Simulation summary

We ran optB88-vdW on Ag on the Al site (Ag_Al) (next to 6 Al and 8 Ru) in Al3Ru2 (space group I4/mmm, No. 139) (1 out of 15) (remark: doubtful: it includes the strain energy of another functional's geometry) and found that its substitution energy is 2.85 eV.
We ran SOGGA on Mn substituting for Ir in IrCoCu2Al6 (space group P3m1) (1 in 4) (remark: doubtful: it includes the strain energy of another functional's geometry) and found that its substitution energy is 2.27 eV.
When Ca substituting for Rb in RbICl (space group P-1) (1 in 10) is calculated with BEEF-vdW (remark: doubtful: it includes the strain energy of another functional's geometry), the substitution energy is -1.30 eV.
We ran r²SCAN on Zr on the Ti site (Zr_Ti) in AuRuTi2 (space group P4/mmm, No. 123) (1 out of 16) and found that its substitution energy is 0.05 eV.